BiTa₇O₁₉ in P6̄c2 by r²SCAN with independent particles and HSE06's gap, at 589 nm => birefringence Δn at 589 nm for a photon energy below the direct gap 0.058, refractive index at 589 nm (for photon energies below the direct gap) 2.30
Mn₆FeRh in P4/mmm by DFT (r2SCAN) => E_form -0.14 eV atom⁻¹
SrCa₂(PO₄)₂ in R3̄m by a fit to the RPA's screening (on r²SCAN's bands) => screening parameter μ 1.48 Å⁻¹
GdMoO₅ in P2₁/c, (100) facet by DFT (r2SCAN) => surface energy per unit area 0.52 J m⁻²
MgIn₂Bi in P4/mmm, (111) facet by r²SCAN+rVV10 => surface energy per unit area 0.47 J m⁻²
Co₃Ni₅ in Cmmm by DFT (r2SCAN) => D_calc 9.19 g/cc, energy relative to the most stable decomposition products 17 meV/atom, atomization energy per atom 4.68 eV atom⁻¹, DOS(EF) 0.80 per eV per atom
Zr₄In₅ in I4/mmm by DFT (r2SCAN) => D_calc 7.73 g/cc, energy relative to the most stable decomposition products 68 meV/atom, atomization energy per atom 4.21 eV atom⁻¹, DOS(EF) 0.77 per eV per atom
SrLaO₂(O₂) in Cm, (001) facet by DFT (r2SCAN) (remark: may be polar) => surface energy per unit area 0.53 J m⁻²
Pd₃Se₄ in Fd3̄m by DFT (r2SCAN) => shear modulus μ 16 GPa, tensile modulus 46 GPa
Ni₈AlSi₂ in Immm by DFT (r2SCAN) => ωp,mid/ωp,max (principal values) 0.70, flat-surface absorptance averaged over the solar spectrum 35 %, visible light transmittance of a film 200 nm thick 0.00 %, Q_LSP (−ε′/ε″) at 555 nm 0.67, optical reflectance for 555 nm light 64 %, variation of reflectance R with polarisation at 555 nm 5 points
Sc₃In₅ in Cmmm, (001) facet by DFT (r2SCAN) => surface energy per unit area 1.01 J m⁻²
TaSiAs in P4/nmm by DFT (PBEsol) => bulk elastic modulus 174 GPa